Calculated properties

When LiPu2Br6 (P-31m, trigonal) is calculated with r²SCAN+rVV10, the minimum lithium–bromine bond distance d_min is 2.80 Å and the minimum plutonium–bromine bond distance d_min is 2.94 Å.